crystal & space group & case & functional & remark & result \\
\hline
Ba2YAlPo5 & Cmc21 & - & r2SCAN & - & formation energy -1.34 eV per atom \\
MoS2 incorporating 5% WS2 and 10^20.6 tantalum atoms per cm³, grown at 800 °C with anion share 1 under a hydrogen pressure of 10^−4 bar and subsequently heat-treated at 675 °C & - & - & VASP (PBEsol) & hydrogen from H2 or its compound with the anion, whichever gives it the lower chemical potential & log10 of the holes per cm³ 20.60; acceptor level 0.0986 eV; supersaturation 0.0702 eV \\
Os2AlB2 & I4/mmm & (1 0 1) slab & PBE & - & surface energy 2.57 J/m² \\
orthorhombic silver(I) sulfate & Fddd & point defect N_O & the study of a defect (r2SCAN, against HSE06's band edges) & - & defect's formation energy in mid-gap, under the growth that favours it 3.24 eV \\